the decomposition of Al(CH3CH(CH2)CH3)2Cl* to Al(CH3CH(CH2)CH3)Cl* and CH3CH(CH2)CH3* on the Al/Ru-terminated (110) surface of RuAl was studied in harmonic transition-state theory on optB88-vdW//rev-vdW-DF2 (remark: the same calculation in rev-vdW-DF2 missed its lab check on barriers), where its log10 of the forward rate constant in s⁻¹ (200 °C) equals 10.7, its log10 of the forward rate constant in s⁻¹ (300 °C) equals 11.1, its log10 of the forward rate constant in s⁻¹ (400 °C) equals 11.4, its log10 of the backward rate constant in s⁻¹ (300 °C, per site at unit coverages) equals 9.1 and its log10 of the reaction probability per collision from the gas (300 °C) equals 0.0.

the surface reaction CCHCHCCCHCHC_ads → CHCHCCCHCHC_ads + C_ads over Ir(100) was studied in harmonic transition-state theory on r²SCAN+rVV10//rev-vdW-DF2 (remark: the same calculation in rev-vdW-DF2 missed its lab check on barriers), where its log10 of the forward rate constant in s⁻¹ (200 °C) equals -2.7, its log10 of the forward rate constant in s⁻¹ (300 °C) equals 0.2, its log10 of the forward rate constant in s⁻¹ (400 °C) equals 2.2 and its log10 of the backward rate constant in s⁻¹ (300 °C, per site at unit coverages) equals -5.2.

Within harmonic transition-state theory on rev-vdW-DF2, the reaction SiH3SiH2* → SiH3* + SiH2* on Si-terminated Mo3Si(110) precovered with 14.8 Si per nm² (1.35 nm² cell) (remark: this method missed its lab check on clean surfaces' barriers; the layer has a lower arrangement that the search missed) is found to have a log10 of the forward rate constant in s⁻¹ (200 °C) of 2.2, a log10 of the forward rate constant in s⁻¹ (300 °C) of 3.9 and a log10 of the forward rate constant in s⁻¹ (400 °C) of 5.2.

the reaction Ru(CH2CHCHCH2)(PhEt)* → Ru(cyclo[C(CHCH3)CHCHCHCHCH])(CH2CHCHCH2)* + H* on Ru(0001) precovered with 7.5 NH per nm² (1.59 nm² cell, PhEt: ethylbenzene) was studied in harmonic transition-state theory on r²SCAN+rVV10//rev-vdW-DF2 (remark: the same calculation in rev-vdW-DF2 missed its lab check on clean surfaces' barriers; an adsorbate's ring lies on the surface, and has nearly left its metal; the layer has a lower arrangement that the search missed; may be too fast, as any rise to the separated fragments isn't counted), where its log10 of the forward rate constant in s⁻¹ (200 °C) equals 7.8, its log10 of the forward rate constant in s⁻¹ (300 °C) equals 8.6 and its log10 of the forward rate constant in s⁻¹ (400 °C) equals 9.2.

the reaction Rh(EtCp)(cod)* + O* → Rh(EtCp)* + cyclo[CH(O)CH2CH2CHCHCH2CH2CH]* on Rh(100) (cod: 1,5-cyclooctadiene) was studied in harmonic transition-state theory on rev-vdW-DF2 (remark: this method missed its lab check on barriers; an adsorbed state has a lower form, perhaps behind a barrier; only an estimate, as no saddle converged), where its log10 of the forward rate constant in s⁻¹ (200 °C, per site at unit coverages) equals -22.1, its log10 of the forward rate constant in s⁻¹ (300 °C, per site at unit coverages) equals -15.9 and its log10 of the forward rate constant in s⁻¹ (400 °C, per site at unit coverages) equals -11.5.

the reaction Zr(CH3O)(MeCp)2(CH3)* → Zr(MeCp)2(CH3)* + CH3O* on Si-terminated ZrSi2(021) (axes c < a < b) was studied in harmonic transition-state theory on optB88-vdW//rev-vdW-DF2 (remark: the same calculation in rev-vdW-DF2 missed its lab check on barriers; an earlier saddle may be higher; only an estimate, as no saddle converged), where its log10 of the forward rate constant in s⁻¹ (200 °C) equals 2.6, its log10 of the forward rate constant in s⁻¹ (300 °C) equals 4.2, its log10 of the forward rate constant in s⁻¹ (400 °C) equals 5.3, its log10 of the backward rate constant in s⁻¹ (300 °C, per site at unit coverages) equals 0.7 and its log10 of the reaction probability per collision from the gas (300 °C) equals -2.7.

Within harmonic transition-state theory on optB88-vdW//rev-vdW-DF2, CH2CO(ads) → CHCO(ads) + H(ads) on the Cu(111) surface (remark: the same calculation in rev-vdW-DF2 missed its lab check on barriers) is found to have a log10 of the forward rate constant in s⁻¹ (200 °C) of 3.3, a log10 of the forward rate constant in s⁻¹ (300 °C) of 4.9, a log10 of the forward rate constant in s⁻¹ (400 °C) of 6.1, a log10 of the backward rate constant in s⁻¹ (300 °C, per site at unit coverages) of 4.5 and a log10 of the reaction probability per collision from the gas (300 °C) of -7.4.

Within harmonic transition-state theory on r²SCAN+rVV10//rev-vdW-DF2, the reaction Ni(tmeda)Cl2* → Ni(tmeda)Cl* + Cl* on Al-terminated Ni2Al3(10-11) (tmeda: tetramethylethylenediamine) (remark: the same calculation in rev-vdW-DF2 missed its lab check on barriers; may be bound too weakly, as this method favours another spin; it probably has a faster way to split) is found to have a log10 of the forward rate constant in s⁻¹ (200 °C) of 11.9, a log10 of the forward rate constant in s⁻¹ (300 °C) of 12.0, a log10 of the forward rate constant in s⁻¹ (400 °C) of 12.1, a log10 of the backward rate constant in s⁻¹ (300 °C, per site at unit coverages) of 6.4 and a log10 of the reaction probability per collision from the gas (300 °C) of 0.0.

the reaction hfac* → CF3C(O)CC(CF3)O* + H* on Al/Cu-terminated θ-CuAl2(101) (hfac: hexafluoroacetylacetonate) was studied in harmonic transition-state theory on optB88-vdW//rev-vdW-DF2 (remark: the same calculation in rev-vdW-DF2 missed its lab check on barriers; the surface itself rearranges), where its log10 of the forward rate constant in s⁻¹ (200 °C) equals -2.5, its log10 of the forward rate constant in s⁻¹ (300 °C) equals 0.2, its log10 of the forward rate constant in s⁻¹ (400 °C) equals 2.2 and its log10 of the backward rate constant in s⁻¹ (300 °C, per site at unit coverages) equals 2.2.

Within harmonic transition-state theory on rev-vdW-DF2, the reaction Al(N(CH3)2)3* → Al(N(CH3)2)2* + N(CH3)2* on Al/Sc-terminated Al3Sc(111) precovered with 3.4 N(CH3)2 per nm² (2.03 nm² cell) (remark: this method missed its lab check on clean surfaces' barriers; the layer rearranges into a higher form than its reference, and a lower one may exist; may be too fast, as any rise to the separated fragments isn't counted) is found to have a log10 of the forward rate constant in s⁻¹ (200 °C) of 3.8, a log10 of the forward rate constant in s⁻¹ (300 °C) of 4.8 and a log10 of the forward rate constant in s⁻¹ (400 °C) of 5.5.

Within harmonic transition-state theory on optB88-vdW//rev-vdW-DF2, CH3CH2C* → CH3CHC* + H* on the Al-terminated D0₂₃ ZrAl3(110) surface (remark: the same calculation in rev-vdW-DF2 missed its lab check on barriers) is found to have a log10 of the forward rate constant in s⁻¹ (200 °C) of 7.8, a log10 of the forward rate constant in s⁻¹ (300 °C) of 8.6, a log10 of the forward rate constant in s⁻¹ (400 °C) of 9.2 and a log10 of the backward rate constant in s⁻¹ (300 °C, per site at unit coverages) of 8.5.

Within harmonic transition-state theory on optB88-vdW//rev-vdW-DF2, the elementary step Si2H6(ads) + I(ads) → SiH3SiH2(ads) + HI(ads) on Si-terminated NbSi2(10-12) at a precoverage of 5.2 I nm⁻² (1.53 nm² cell) (remark: the same calculation in rev-vdW-DF2 missed its lab check on clean surfaces' barriers; the surface itself rearranges; an adsorbed state may be short-lived; the barrier may be too high, as the path starts above the reactants' lowest state; the layer rearranges into a higher form than its reference, and a lower one may exist) is found to have a log10 of the forward rate constant in s⁻¹ (200 °C, per site at unit coverages) of -24.1, a log10 of the forward rate constant in s⁻¹ (300 °C, per site at unit coverages) of -17.8 and a log10 of the forward rate constant in s⁻¹ (400 °C, per site at unit coverages) of -13.4.

CH3C(CH2)CH3(ads) → CH3C(CH2)CH2(ads) + H(ads) on HfN(100) with mixed Hf/N termination was studied in harmonic transition-state theory on rev-vdW-DF2 (remark: this method missed its lab check on barriers), where its log10 of the forward rate constant in s⁻¹ (200 °C) equals 4.7, its log10 of the forward rate constant in s⁻¹ (300 °C) equals 6.1, its log10 of the forward rate constant in s⁻¹ (400 °C) equals 7.0, its log10 of the backward rate constant in s⁻¹ (300 °C, per site at unit coverages) equals -0.5 and its log10 of the reaction probability per collision from the gas (300 °C) equals -2.9.

Within harmonic transition-state theory on optB88-vdW//rev-vdW-DF2, the reaction Al(N(CH3)2)(Me-amd)* → Al(Me-amd)* + N(CH3)2* on Al-terminated NiAl(100) (Me-amd: N,N'-dimethylacetamidinate) (remark: the same calculation in rev-vdW-DF2 missed its lab check on barriers) is found to have a log10 of the forward rate constant in s⁻¹ (200 °C) of 5.3, a log10 of the forward rate constant in s⁻¹ (300 °C) of 6.8, a log10 of the forward rate constant in s⁻¹ (400 °C) of 7.8 and a log10 of the backward rate constant in s⁻¹ (300 °C, per site at unit coverages) of 3.7.

Within harmonic transition-state theory on rev-vdW-DF2, MoCl4* dissociation into MoCl3* and Cl* on the Si-terminated (112) surface of tetragonal MoSi2 with 5.6 preadsorbed I atoms per nm² (1.24 nm² cell) (remark: this method missed its lab check on clean surfaces' barriers; the surface itself rearranges; the layer rearranges into a higher form than its reference, and a lower one may exist; the barrier may be too high, as the path starts above the reactants' lowest state; the saddle has no imaginary mode on a rigid slab; the search may have missed a lower arrangement of the layer; may be too fast, as any rise to the separated fragments isn't counted) is found to have a log10 of the forward rate constant in s⁻¹ (200 °C) of 4.7, a log10 of the forward rate constant in s⁻¹ (300 °C) of 5.9 and a log10 of the forward rate constant in s⁻¹ (400 °C) of 6.8.

CH3CNHCH3(ads) → CH3CNHCH2(ads) + H(ads) on CoSi2(110) with mixed Co/Si termination was studied in harmonic transition-state theory on RPBE//rev-vdW-DF2, where its log10 of the forward rate constant in s⁻¹ (200 °C) equals 3.3, its log10 of the forward rate constant in s⁻¹ (300 °C) equals 4.9, its log10 of the forward rate constant in s⁻¹ (400 °C) equals 6.1 and its log10 of the backward rate constant in s⁻¹ (300 °C, per site at unit coverages) equals 5.9.